First-principles data

compound, space group, case, method, remark, surface energy γ [J/m^2]
NdCuAl3, I4mm, "(100) surface, 4.2 Å film", MACE-MPA-0 (machine-learned potential), -, 1.18
cobaltite (CoAsS), -, "(010) surface, film thickness 11.0 Å", MACE-MPA-0 (machine-learned potential), -, 1.21
scandium oxide Sc₃O, "P6₃22, #182", "(11-20) surface, film thickness 13.9 Å", LDA, doubtful: it includes the strain energy of another functional's geometry, 1.83
intermetallic Ti₂Nb₅Mo, "I4/mmm, #139", "(100) surface, film thickness 4.6 Å", SOGGA, doubtful: it includes the strain energy of another functional's geometry, 2.36
intermetallic FePd₂Zn, "P4/mmm, #123", "(110) surface, film thickness 7.8 Å", HSE06, doubtful: it includes the strain energy of another functional's geometry, 1.37
cadmium mercury telluride Cd₂HgTe₃, "Pmn2₁, #31", "(100) surface, film thickness 9.2 Å", optB88-vdW, doubtful: it includes the strain energy of another functional's geometry, 0.29
intermetallic V₅MnRu₄, "P4/mmm, #123", "(101) surface, film thickness 11.5 Å", HSE06, doubtful: it includes the strain energy of another functional's geometry, 2.88
ZnInNO, "Pca2₁, #29", "(100) surface, film thickness 14.7 Å", PBEsol, -, 1.16
intermetallic ScIrGa₂, "P2₁/m, #11", "(001) surface, film thickness 14.4 Å", WC, doubtful: it includes the strain energy of another functional's geometry, 1.30
intermetallic MnFeNiGa, "F-43m, #216", "(110) surface, film thickness 6.0 Å", PET-OMat-S (machine-learned potential), -, 1.77
intermetallic VPt₈, "I4/mmm, #139", "(110) surface, film thickness 17.6 Å", PET-OMat-S (machine-learned potential), -, 1.80
barium manganese cobalt phosphide BaMnCoP₂, "I-4m2, #119", "(100) surface, film thickness 3.8 Å", PET-OMat-S (machine-learned potential), -, 1.08
YNbSi, I4/mmm, "(100) surface, 7.9 Å film", PBEsol, -, 1.94
palladium telluride Pd₂Te₃, "R-3, #148", "(11-20) surface, film thickness 10.6 Å", PBEsol, -, 0.49
barium tin oxide Ba₂Sn₃O₈, "C2/m, #12", "(110) surface, film thickness 5.7 Å", LDA, doubtful: it includes the strain energy of another functional's geometry, 0.98
double perovskite La₂FeCoO₆, "R-3, #148", "(11-20) surface, film thickness 10.9 Å", r2SCAN, -, 1.24
intermetallic La₂PdNiCu, "P2₁/m, #11", "(001) surface, film thickness 14.0 Å", HSE06, doubtful: it includes the strain energy of another functional's geometry, 0.99
intermetallic La₂IrPd, "Amm2, #38", "(010) surface, film thickness 7.9 Å", mBEEF, doubtful: it includes the strain energy of another functional's geometry, 0.93
intermetallic Pd₄Au₄Ag, "I4/mmm, #139", "(100) surface, film thickness 4.2 Å", HSE06, doubtful: it includes the strain energy of another functional's geometry, 1.35
cesium magnesium chloride Cs₂MgCl₄, "I4/mmm, #139", "(100) surface, film thickness 10.1 Å", MS-PBEl, -, 0.13
MgPt2Al, P4/mmm, "(110) surface, 10.2 Å film", PBEsol, -, 1.62
intermetallic Ba₂Rh, "P4₂/mnm, #136", "(110) surface, film thickness 10.1 Å", PBEsol, -, 0.36
potassium scandium selenide KScSe₂, "R-3m, #166", "(11-20) surface, film thickness 7.9 Å", r2SCAN, -, 0.51
indium aluminum phosphide In₃AlP₄, "R-3m, #166", "(11-20) surface, film thickness 5.7 Å", HSE06, doubtful: it includes the strain energy of another functional's geometry, 0.83
lanthanum yttrium arsenide LaY₅As₆, "C2/m, #12", "(010) surface, film thickness 12.3 Å", PBEsol, -, 1.48
strontium nickel fluoride SrNiF₄, "Cmc2₁, #36", "(010) surface, film thickness 7.2 Å", LDA, not the ground state; doubtful: it includes the strain energy of another functional's geometry, 0.58
SrZn2F6, C2/m, "(010) surface, 6.0 Å film", HSE06, -, 0.45
intermetallic Au₅Cu₂, "C2/c, #15", "(001) surface, film thickness 3.6 Å", PET-OMAD-S (machine-learned potential), -, 1.33
iron phosphide FeP₄, "C222₁, #20", "(010) surface, film thickness 10.1 Å", LDA, doubtful: it includes the strain energy of another functional's geometry, 2.19
intermetallic Pt₂Cu, "Cmcm, #63", "(010) surface, film thickness 11.5 Å", r2SCAN+SOC, -, 2.27
intermetallic Fe₂Ni₅, "C2/c, #15", "(100) surface, film thickness 10.9 Å", r2SCAN+rVV10, doubtful: it includes the strain energy of another functional's geometry, 2.89
intermetallic Sc₂ZrPd, "P4/mmm, #123", "(110) surface, film thickness 7.0 Å", r2SCAN, -, 1.38